crystal & symmetry & system & functional & typical N–N nearest-neighbor distance [angstrom] & typical nearest-neighbor distance from N to Ta [angstrom] & typical Ta–Ta nearest-neighbor distance [angstrom] \\
\hline
Ta & Im-3m & randomly placed interstitial N atoms, 6.0 per 100 lattice sites & DFT-PBEsol & 4.15 & 2.02 & 2.77 \\